Computed values

Q: What does v2-sregTM give for Ir5Al4Ge in P4/mmm (uniaxially strained by +2% along [110])?
A: The density of states within about 0.2 eV of the Fermi level is 0.347 states/eV per atom.

Task: estimate the HSE12 result for Y2RuNi in P4/mmm.
Answer: density of states within about 0.2 eV of the Fermi level 0.282 states/eV per atom

Q: What does LDA give for V2SiMoC4 in P3m1 (-1.5% biaxial strain in the (0001) plane)?
A: The density of states within about 0.2 eV of the Fermi level is 0.517 states/eV per atom, the energy relative to the unstrained cell is 4.366 meV/atom and the mean in-plane stress, positive in tension is -4.072 GPa.

Q: What does HSE06 give for Ta2WReP4 in P-6m2?
A: The density of states within about 0.2 eV of the Fermi level is 0.374 states/eV per atom.